Calculated properties

Within DD-r2SCANH with spin-orbit coupling, BaYCuSe3 in Cmcm is found to have a computed energy band gap of 2.00 eV.
Hg2O2·H2O in #4 (element: O) was studied in DFT-r2SCAN, where its avg. screening shift (O 1s) equals 1.56 eV.
Within r2SCAN+rVV10, HgNiS2 in #14 is found to have a formation energy from the elements of -0.30 eV/atom.
Within PBEsol, Reuss's bound at 300 K, PaRh2P2 in P-3m1 is found to have a Reuss lower bound on the bulk modulus at room temperature from GGA-PBEsol of 182 GPa.